Calculated properties

- α-cristobalite SiO2(101) with 4.9 single silanols per nm², band of the symmetric Ru-C stretch of CH bonded to two C and Ru (one mode per cell) at the reacting site after the step O-H* + RuCp2 → O-Ru(C5H5)* + CpH, 1.6 nm² cell: r2SCAN+rVV10 (remark: the product may have lower forms; less sure, as it couples to atoms that were held) fraction of the band's vibrational character from the assigned motion 66 %